First-principles data

DD-r2SCAN run on cubic carbon in Fd-3m, Al_C, M_tot = 1 μ_B at q = 0, M_tot = 0 μ_B at q = -1 finished: configuration-coordinate difference ΔQ between the q = 0 and q = -1 equilibrium geometries = 0.38 amu^½ Å, largest atom displacement on changing charge state, 0/-1 = 0.05 Å
r2SCAN+rVV10 run on MgSiO3 glass, reaction Si-O + H2O → Si-OH + H-O of one molecule with one Si-O bond, single typical site: bond length 1.62 Å, Si under attack with 4 O neighbors, departing O with 2 Si neighbors and a bond angle of 122° (remark: not checked against measurements; a learned potential made the glass; other bonds change too; the search is unsure in glasses with a metal) finished: E(pre-reaction complex) − E(empty glass) − E(free molecule) = -0.91 eV
RPBE on r2SCAN geometries run on NiAl in Pm-3m, Cu on Al's site at the antiphase boundary on (110), with a shift of 1/2[1-11], after sliding sideways from the ideal structure (remark: not checked against measurements) finished: E_seg at the site nearest the fault plane, negative for binding = -0.106 eV
r2SCAN ΔSCF on HSE06 geometries run on Si3N4 capped with SiO2, Si atom (bonded to 1 N at 1.61 Å and 3 O at 1.62 to 1.83 Å; 1.7 Å from the defect's centre; 1.5 Å into the amorphous SiO2 from the interface) at an O vacancy (charge 0; 1.4 Å into the amorphous SiO2 from the interface) in a stack (remark: atoms' shifts narrowly missed their lab check; one small model of the interface; atoms move off their sites; the frozen core made Si's shifts 12% too large in test molecules; includes this model's interface dipole) finished: Si 2p CLS vs. mean BE inside defect-free a-Si3N4 = 0.79 eV
ωB97X-D3(BJ) run on gas-phase ligand-exchange reaction AlCl3 + AlH3 → AlHCl2 + AlH2Cl finished: ΔrS(298 K, 1 bar) = 21.1 J/(mol K), ZPE contribution to the enthalpy of reaction = 3.1 kJ mol⁻¹
CCSD(T)//ωB97X-D3(BJ) run on the gas-phase oxidative addition Rh(acac) + CH4 → RhH(acac)(CH3), acac: acetylacetonate (remark: the same calculation in ωB97M-V missed its lab check on activation energies; a ground state's spin is unsure; its basis overbinds saddles with such heavy atoms, so the barrier is probably too low) finished: enthalpy of activation at 298 K (singlet pathway, from separated reactants) = -47.9 kJ mol⁻¹
harmonic transition-state theory on r2SCAN+rVV10//rev-vdW-DF2 run on Al(C2H5)3F* → Al(C2H5)2F* + C2H5* on Al-terminated Al3Ta(110) (remark: the same calculation in rev-vdW-DF2 missed its lab check on barriers) finished: log10(kf/s⁻¹) at 200 °C = 6.6, log10(kf/s⁻¹) at 300 °C = 7.7, log10(kf/s⁻¹) at 400 °C = 8.6, log10(k_rev/s⁻¹) at 300 °C, per site at unit coverages = 3.6
rev-vdW-DF2 run on reaction N(CH3)2(a) → CH3NCH2(a) + H(a) on δ-Ni2Si(100), Ni termination, b < a < c axis convention finished: length of the breaking C-H bond in the transition state = 1.65 Å, imaginary frequency of the transition state (magnitude, rigid slab) = 490 cm⁻¹, q_Bader(ads) at the TS = -0.20 e, ΔZPE‡ (forward) = -0.18 eV
DD-PBE0 on HSE06 geometries run on rutile germania, Cu_Ge, charge -1, spin 1, about D2h symmetry, nucleus: Ge with 6 O at 1.84 to 1.92 Å, 2.85 Å from the atom with the most spin, mean of 2 alike finished: e²qQ/h of ⁷³Ge = -24.3 MHz, Voronoi spin population of the atom = -0.001 electrons
B3LYP-D4/C-PCM run on the first transition state in the aqueous cleavage of the Sn-O bond of Sn(OH)3-OSn(OH)2CH3 (a cluster model of a tin-oxo resist) by HCl, 3 further explicit waters, etchant at 1 mol/L, its parts already together, a path on which the metal first binds the new group; at this point: Sn-Cl forms finished: Sn–O_LG distance (LG: leaving group) = 2.227 Å, modulus of the imaginary frequency ωi = 67 cm⁻¹, length of the forming Sn–Cl bond = 3.415 Å, angle between the incoming and leaving groups at the reaction center = 62 °
hybrid DFT (HSE06) run on wurtzite AlN:Zn (6.25% of cation sites) with compensating N vacancies (2.08% of N sites), fully relaxed, single Al45Zn3N47 SQS, single domain (remark: not checked against measurements) finished: piezoelectric constant e33 = 1.56 C m⁻², piezoelectric constant e31 = -0.55 C m⁻², piezoelectric constant e15 = -0.32 C m⁻², substrate-clamped piezoelectric coefficient (e31,f) = -1.03 C m⁻²
LAK ΔSCF on r2SCAN geometries run on TiN(111)/o-Hf0.5Zr0.5O2/TiN(111) capacitor with 5.6 excess O atoms/nm², O atom (bonded to 2 Hf at 2.10 to 2.20 Å and 2 Ti at 2.23 to 2.41 Å; 2.3 Å from the defect's centre; 1.5 Å into the orthorhombic Hf0.5Zr0.5O2 from the electrode's outer plane that the polarization points towards) at a Ti vacancy (in the electrode's outer plane that the polarization points towards) in a stack (remark: atoms' shifts narrowly missed their lab check; one small model of the interface; the oxide has a head-to-head domain wall; the oxide's binding energies are probably too high) finished: O 1s binding energy relative to the Fermi level, calibrated to one measured line = 531.36 eV
CCSD(T)//ωB97X-D3(BJ) run on gas-phase formation of SiHCl2NHNH2 and H2 from SiH2Cl2 and N2H4 by protonolysis finished: enthalpy change of the reaction at 298 K = -63.3 kJ mol⁻¹
r2SCAN+rVV10 run on SiO2(101) (α-cristobalite, single SiOH: 4.9 nm⁻²), surface O atom (bonded to Si, and to Si of the adsorbate; 0.4 Å below the adsorbate-free surface's top heavy atom) beside the adsorbed product of the step O-H* + SiPh(OMe)3 → O-SiPh(OMe)2* + MeOH, θ = 0.61 nm⁻² (remark: the product may have lower forms) finished: bonded O–Si distance = 1.61 Å, O–Si bond length to the adsorbate = 1.61 Å
scalar-relativistic r2SCAN run on magnesium–indium neutral-atom pair in isolation, spin-polarized (unrestricted), lowest state found finished: excess of α over β electrons at an interatomic distance of 1.8 Å = 3, excess of α over β electrons at an interatomic distance of 2 Å = 1, excess of α over β electrons at an interatomic distance of 2.2 Å = 1, excess of α over β electrons at an interatomic distance of 2.4 Å = 1, excess of α over β electrons at an interatomic distance of 2.6 Å = 1, excess of α over β electrons at an interatomic distance of 2.8 Å = 1
harmonic transition-state theory on optB88-vdW//rev-vdW-DF2 run on TaCl4* → TaCl3* + Cl* on the Si-terminated TaSi2(10-12) surface (remark: the same calculation in rev-vdW-DF2 missed its lab check on barriers; the surface itself rearranges) finished: log10(k_rev/s⁻¹) at 300 °C, per site at unit coverages = 6.0
DFT (r2SCAN) run on amorphous In-Ga-Zn-O (In:Ga:Zn = 1:2:1), O atom (bonded to 1 In and 2 Ga; to 1 In and 3 Ga without the defect; 3.90 Å from the defect) at an O vacancy (charge +2; the missing O was bonded to 1 In and 2 Ga; nearest metals In at 1.8 Å, Ga at 1.9 Å, Ga at 2.2 Å, Ga at 3.5 Å and Zn at 3.7 Å) (remark: such values missed their lab check; a learned potential made the glass; includes a lasting rearrangement of the glass) finished: ¹⁷O C_Q = 5.64 MHz, electric-field-gradient (EFG) asymmetry η = 0.40
rev-vdW-DF2 run on surface-bound SiH3N(CH3)2 on silicon-terminated Mo5Si3(110) (remark: this method missed its lab check; some starts fell apart, so it may be short-lived) finished: adsorption energy E_ads (negative = bound) = -1.50 eV, formation energy with CH4(g), NH3(g), SiH4(g) and H2(g) as reference species = 0.13 eV
hybrid DFT (HSE06) run on an O vacancy near the interface of amorphous HfO2 on amorphous InGa3Zn2O8, 0.7 Å into the amorphous InGa3Zn2O8 from interface 2, at a site bonded to 1 Ga + 1 Hf + 1 Zn, Fermi level at the VBM of amorphous InGa3Zn2O8, against O2 molecules (remark: one site in one model; not checked against measurements) finished: defect formation energy E_f for q = +1 = 1.99 eV, defect formation energy E_f for q = 0 = 4.59 eV
DFT-PBEsol run on Σ3 (111)[1-10] symmetric tilt grain boundary in bcc W, uniaxial strain along the GB normal at 0 K with no lateral strain, 30-site bicrystal supercell, shortest dimension 4.5 Å, 14 Å between GBs, E_cut = 520 eV, zero strain at the clean bicrystal length, positive in tension finished: stress along the loading direction at 0% strain = 0.5 GPa, stress along the loading direction at 3% strain = 11.7 GPa, stress along the loading direction at 6% strain = 21.3 GPa, stress along the loading direction at 9% strain = 29.3 GPa, stress along the loading direction at 12% strain = 35.2 GPa, stress along the loading direction at 15% strain = 39.6 GPa
r2SCAN+rVV10 run on atomic H adsorbed on bare tetragonal SrTiO3(001), TiO2-ended, θ = 0.83 nm⁻² (remark: a self-trapped state could be lower; the gap nearly closes, so it's sensitive to the cell and method; the real surface's reconstruction is left out) finished: deformation energy of the surface = 1.47 eV, interaction term of the adsorption energy, with adsorbate and surface in their deformed geometries = -4.20 eV, non-local van der Waals contribution to the adsorption energy = -0.03 eV, ΔZPE of adsorption = 0.32 eV, highest adsorbate harmonic frequency = 3582 cm⁻¹
transition-state theory on PBEsol with r2SCAN+rVV10's prefactor run on isolated Ru adatom on Cu(100) with 25% Ge in the top layer (remark: not checked against measurements; a lower route may have been missed; the adatom is metastable, as it's lower once it enters or rearranges the surface; functionals disagree on its spin; the added element's arrangement is assumed) finished: site-to-site jump frequency per path along the easiest direction at 25 °C = 8.3e-05 s⁻¹, site-to-site jump frequency per path along the easiest direction at 100 °C = 0.19 s⁻¹, site-to-site jump frequency per path along the easiest direction at 250 °C = 1200 s⁻¹, site-to-site jump frequency per path along the easiest direction at 400 °C = 160000 s⁻¹
rev-vdW-DF2 run on removal of the CH3C(CH2)CC(CH2)CH3 ligand from adsorbed Ru(CH3C(CH2)CC(CH2)CH3) on Ru(10-11) to form Ru* + CH3C(CH2)CC(CH2)CH3* (remark: this method puts whole depositions too far uphill) finished: reaction energy E_rxn, non-interacting separate adsorbates = -0.28 eV
r2SCAN-D4/SMD//B3LYP-D4 with 12 explicit outer waters run on [Ti(OH)4(H2O)2](aq) + C3H7NO2 ⇌ [Ti(C3H6NO2)(OH)3(H2O)](aq) + 2 H2O, ligand, in any protonation state: β-alaninate (remark: not checked against measurements, and ωB97M-V/SMD's mean absolute error on binding constants is 1.8 log units) finished: log Keq at 25 °C = 2.9
DFT (r2SCAN) run on WSi2 in I4/mmm, slip by 1/2[1-11] on (110), between atomic planes 2.27 Å apart (remark: not checked against measurements) finished: γus (normal and lateral relaxation) = 2242 mJ/m², normalized displacement at the GSFE curve maximum, with sideways relaxation also allowed = 0.72
DFT (r2SCAN) run on amorphous InGaZnO4 (cooled at 270 K/ps), O atom (bonded to 2 In and 2 Zn; 3.53 Å from the defect) at interstitial H (charge -1; as a hydroxyl; nearest metals In at 2.5 Å, In at 2.5 Å, In at 2.8 Å, Zn at 2.8 Å and In at 3.0 Å) (remark: not checked against measurements; a learned potential made the glass; metals trap two of the electrons, and in HSE06 such forms are almost never as stable as charge +1; without the cell's charged background, about 0.2 eV higher per unit of positive charge; with the core hole its sign may differ) finished: initial-state ΔBE(O 1s) vs. the O mean in the defect-free film = -0.03 eV, O 1s BE shift (initial state only, same atom, defective minus pristine) = -0.39 eV
DFT (r2SCAN) run on germanium, Si_Ge–N_Ge complex, M_tot = 0 μ_B at q = +1, M_tot = 1 μ_B at q = 0 (remark: one charge would lose its carrier to a band; the carrier changes its orbital on the way; from an extrapolated curve; such barriers missed their lab check, and real ones can be far lower) finished: Marcus barrier for valence-band hole capture by the 0 charge state = 0.11 eV
LAK on r2SCAN geometries run on amorphous indium gallium oxide with an atomic In:Ga ratio of 1:2, In atom (bonded to 6 O; 3.80 Å from the defect) at an O vacancy (charge 0; the missing O was bonded to 1 In and 2 Ga; nearest metals Ga at 1.4 Å, Ga at 2.0 Å, In at 2.1 Å, Ga at 3.4 Å and Ga at 3.4 Å) (remark: such values missed their lab check, which had only other elements; a learned potential made the glass) finished: C_Q(¹¹⁵In) = -308 MHz
r2SCAN+rVV10//rev-vdW-DF2 run on cyclo[CCH2CH2CH(O)CHCH2CH2CH]* → cyclo[CCH(O)CH2CH2CCHCH2CH2]* + H* on Rh(111) (remark: not checked against measurements; the slab's lower magnetic state isn't used) finished: reaction energy E_rxn, non-interacting separate adsorbates = -0.46 eV
RPBE//rev-vdW-DF2 run on cyclo[C(CCH)CHCHCHCH] adsorbed on Al/Co-terminated CoAl(110) (remark: the same calculation in rev-vdW-DF2 missed its lab check) finished: formation energy w.r.t. CH4(g) + H2(g) = 9.38 eV
detailed balance with unit sticking on r2SCAN+rVV10//rev-vdW-DF2 run on AlH(CH3)Br adsorbed on Al-terminated Al3Ti(110) (remark: the same calculation in rev-vdW-DF2 missed its lab check on binding energies) finished: log10 of the thermal desorption rate constant k_des in s⁻¹ at 200 °C = -3.4, log10 of the thermal desorption rate constant k_des in s⁻¹ at 300 °C = 0.2, log10 of the thermal desorption rate constant k_des in s⁻¹ at 400 °C = 2.7
DFT-PBEsol run on single Ru adatom on the Ru/Ta(110) surface alloy with 25% Ru in the top layer (remark: not checked against measurements; the added element's arrangement is assumed) finished: lowest hopping diffusion barrier = 0.820 eV, activation energy for adatom exchange with a surface atom = 0.746 eV